* tetragonal AlPd6Mo [P4/mmm]: r²SCAN density of states N(E) averaged over approximately EF ± 0.2 eV 0.474 states/eV per atom, near-EF spin polarization 56.58 %, largest atomic spin magnetic moment 1.079 μB
* wurtzite magnesium selenide, (10-10) biaxial strain, ε = -4.5%: PBEsol+D3(BJ)+SOC softest optical mode frequency at q = 0 (negative if unstable) 45.82 cm-1
* trigonal HfBaP2O8 [P-3m1]: PBEsol (remark: doubtful) directionally averaged hole effective mass (harmonic mean) 2.019 m_e
* Na2AgSn [F-43m]: PET-OMAD-S (machine-learned potential) E_form -0.14 eV per atom
* tetragonal Sn2Rh [I4/mcm]: PBEsol electrical resistivity at 300 K 16.6 μΩ cm
* orthorhombic Cd3Mg2S4Se [Imm2], (001) biaxial strain, ε = +1.5%: BLYP E_strain 1.750 meV/atom, mean in-plane stress (negative in compression) 0.740 GPa
* orthorhombic AgCo2Zr2 [Immm], (001) biaxial strain, ε = +1.5%: PBEsol softest optical mode frequency at q = 0 (negative if unstable) 110.2 cm-1
* tetragonal NiFeRh4La2B2 [I4/mmm]: PBEsol elastic stiffness c13 108.5 GPa, elastic stiffness c33 279.9 GPa, elastic stiffness c44 48.26 GPa, largest atomic spin magnetic moment 1.577 μB, ν (Hill average) 0.334, longitudinal wave velocity of the polycrystalline aggregate 5.196 km s⁻¹
* tetragonal VGeP [I4mm]: LDA density of states N(E) averaged over approximately EF ± 0.2 eV 0.457 states/eV per atom, average Fermi velocity 3.302 10⁵ m/s
* rhombohedral ordered Si2.5Ge1.5C [R3m], 2 GPa: r²SCAN V/N 16.3 Å³/atom
* monoclinic PdTlCsS2 [Cm]: PBEsol maximum zone-centre vibrational frequency of the computational cell 324.5 cm-1
* trigonal InAl3P3Bi [P3m1], 3 GPa: r²SCAN+D3(BJ) density of states N(E) averaged over approximately EF ± 0.2 eV 0.067 states/eV per atom